PBEsol, for the best-conducting or the mean polarisation gives Mg2Ir6B (space group No. 225) (wavelength: 633, thickness: 10) (remark: above a zero of ε1 at 4.59 eV that is too damped to count) an energy of the first plasmon for the polarisation of highest conductivity or averaged over polarisations of 16.31 eV.
DFT (r2SCAN) predicts that the (10-13) surface of SrBe3O4 (space group P-62c) has a surface energy per unit area of 1.38 J m⁻².